Task: estimate the a constant relaxation time in PBE with spin-orbit coupling result for CaMgPb in P4/nmm (temperature: 300).
Answer: undoped Seebeck coefficient at 300 K -6 μV/K